When Zr-site Sb (Sb(Zr)) in ordered Hf0.5Zr0.5O2 (P2_1, #4) (ordered phase of the alloy) is calculated with G₀W₀@r2SCAN + r2SCAN relaxation energies (remark: the host's gap may be too narrow; not converged with the cell's size; not checked against measurements), the (+/-) transition level above the valence band is 3.19 eV.
We ran r2SCAN+rVV10 on initially unpassivated copper (100) surface with bromine adsorbed to an areal density of 3.9 atoms/nm² (1.01 nm² surface cell) and found that its mean QTAIM (Bader) atomic charge in the starting surface, surface Cu subsequently bonded to 1 added Br is -0.02 e, its ⟨q_Bader⟩ after modification, surface Cu coordinated by 1 added Br is 0.10 e, its pre-modification average Cu–Cu back-bond distance (bonds that remain unbroken) at surface Cu sites that bind 1 added Br is 2.499 Å and its mean d(Cu–Cu) of intact back bonds, post-modification, surface Cu with 1 added Br is 2.509 Å.
When the gas-phase reaction TaF5 + H2S → TaF4(SH) + HF is calculated with transition-state theory on ωB97M(2)//PBE0-D3(BJ) (remark: not checked against measurements; the saddle lies below the separated products; the barrier from the reactants' complex may be much higher), the log10 of the effective first-order rate constant in s⁻¹ for 100 Pa of coreactant at 200 °C is -1.5, the log10 of the effective first-order rate constant in s⁻¹ for 100 Pa of coreactant at 300 °C is -0.8 and the log10 of the effective first-order rate constant in s⁻¹ for 100 Pa of coreactant at 400 °C is -0.2.
When the reaction Al(CH3)2ClF* → Al(CH3)2F* + Cl* on Al-terminated Al3Ta(110) is calculated with r2SCAN+rVV10//rev-vdW-DF2 (remark: this method puts whole depositions too far uphill), the reaction energy relative to isolated adsorbed species, without coadsorbate interactions is -0.08 eV.
When a 6-atom Ta cluster on bare TiC(100) (lowest flat-lying form) is calculated with r2SCAN+rVV10 (remark: the program warned about an electronic state), the shortest Ta-Ta distance in the cluster is 2.51 Å, the minimum distance to surface C atoms is 1.99 Å, the overall charge state of the cluster from Bader charge analysis is 1.89 e, the μ_spin(cluster), Hirshfeld is 0.6 μB and the adhesion energy relative to the free cluster frozen in its supported geometry (positive = bound) is 20.11 eV.
When wurtzite AlN with Mg on 4.17% of the cation sites and Ta on 2.08% of the cation sites (stress-free, one quasi-random Al45Mg2TaN48 cell, single domain) is calculated with r2SCAN+rVV10 (remark: not checked against measurements), the elastic tensor component C11 is 389 GPa, the elastic tensor component C12 is 139 GPa, the elastic tensor component C13 is 110 GPa, the elastic tensor component C33 is 354 GPa and the elastic tensor component C44 is 117 GPa.
We ran HSE06 on a Ge dangling bond (backed by three Ge) near the interface of GeO2 on Ge(001) (model 2) (0.0 Å into the Ge from interface 2) (remark: one site in one model; one charge is only metastable; this method failed its lab check on Si and SiC) and found that its optical (vertical) transition level ε_opt(+1→0) above the valence band edge of Ge is 0.05 eV, its reorganization energy in the final charge state, q = +1 → 0 is 0.42 eV and its mass-weighted displacement ΔQ between charge states +1 and 0 is 7.7 amu^½ Å.
When interstitial O in a stack of monoclinic HfO2(001) between Ti3AlC(001) electrodes (4.1 Å inside the electrode from interface 1, 7.5×10¹³ per cm²) is calculated with LAK (remark: one site in one model; only its sign was checked against measurements), the ΔSBH for electrons (positive = increase in effective work function) is -0.01 eV.
When one NO molecule in amorphous C96H54 (a-C:H, [H] = 36 at.%) (at rest in the lowest-energy site of one cell, centered 1.66 Å from the nearest atom of the pristine glass, shortest contact O–H 1.96 Å) is calculated with r2SCAN+rVV10 (remark: the glass is a bond-switching model; the search can miss sites where the gas takes an electron or reacts), the atoms-in-molecules (AIM) net molecular charge is -0.28 e, the guest-to-free-molecule spin moment ratio is 1, the molecular bond length is 1.191 Å, the greatest distance moved by any atom of the glass is 0.91 Å and the glass-network distortion energy ΔE_dist is 0.22 eV.
When the gas-phase insertion WO2Cl2 + SiH2 → WO2(SiH2Cl)Cl is calculated with collision theory for hard spheres 5 Å across (remark: not checked against measurements; no saddle was found, and the real rate may be far lower; may be far slower at low pressure), the log10 of the upper-bound bimolecular rate constant in cm³/(molecule·s) at 100 °C (high-pressure limit) is -9.4, the log10 of the upper-bound bimolecular rate constant in cm³/(molecule·s) at 200 °C (high-pressure limit) is -9.3, the log10 of the upper-bound bimolecular rate constant in cm³/(molecule·s) at 300 °C (high-pressure limit) is -9.3 and the log10 of the upper-bound bimolecular rate constant in cm³/(molecule·s) at 400 °C (high-pressure limit) is -9.2.
We ran HISS on substitutional nitrogen (N_O) near the interface in an amorphous Al2O3-on-InGaZnO4 stack, both layers amorphous (2.7 Å into the a-InGaZnO4 from interface 2) (remark: one site in one model; includes a wider rearrangement of the stack; an unsure charge correction; the same calculation in HSE06 missed its lab check) and found that its thermodynamic transition level ε(+3/+2) relative to the valence band maximum of amorphous InGaZnO4 is 1.80 eV.
When the reaction O-Hf(C5H5)(NMe2)2* + O3 → O-Hf(NMe2)2(C5H5O3)* (oxidant's insertion; following O-H* + HfCp(NMe2)3 → O-Hf(C5H5)(NMe2)2* + HNMe2; the grafted Hf is bonded to two O of the surface) on hydroxylated m-HfO2(-111) with 2.3 terminal and 2.3 bridging OH groups per nm² (1.31 nm² surface cell) is calculated with r2SCAN+rVV10 (remark: not checked against measurements; a barrierless path may exist; one determinant describes ozone poorly), the activation energy from the adsorbed state is 0.26 eV, the saddle-point energy relative to the separated reactants is -0.03 eV and the energy barrier of the reverse step is 1.15 eV.
When an O atom (bonded to 1 Ga at 1.90 Å, 1 Hf at 2.11 Å and 2 In at 2.22 to 2.29 Å; 2.4 Å from the defect's centre; 1.2 Å into the amorphous In3GaZn2O8 from the interface) at an O vacancy (charge 0; 1.6 Å into the amorphous In3GaZn2O8 from the interface) in a stack of a-HfO2-coated a-In3GaZn2O8 is calculated with HSE06 (remark: one small model of the interface), the ground-state intrinsic atomic orbital (IAO) charge on the oxygen atom is -0.80 e.
We ran PBEsol on HSE06 geometries on interstitial C in α-quartz SiO2 (P3221) (charge +1, spin 1/2, about C1 symmetry, nucleus: O with 2 Si at 1.58 to 1.63 Å, 3.57 Å from the atom with the most spin) (remark: a lower, rearranged state exists) and found that its isotropic ¹⁷O HFCC is -7.08 MHz, its axial component of the ¹⁷O hyperfine tensor, (A∥ − A_iso)/2 is -5.51 MHz, its ¹⁷O quadrupolar coupling constant CQ is -4.95 MHz and its Voronoi spin population of the atom is 0.031 electrons.
We ran r2SCAN+rVV10 on W_6 cluster on the clean TaC(100) surface (adsorption only, no surface reaction) (remark: this method missed its lab check; a larger cell may hold a lower, longer shape) and found that its energy of the heaped or upright form less the flat-lying form is 0.63 eV.
We ran ωB97M-V with measured sublimation enthalpies and rev-vdW-DF2's formation energy of the solid on the reaction Ta(CH3)3Cl2(g) + 3/2 Si2H6(g) → TaSi2(s) + SiCl2(g) + 3 H2(g) + 3 CH4(g) (remark: this method missed its lab check) and found that its 298 K reaction enthalpy is -3.26 eV.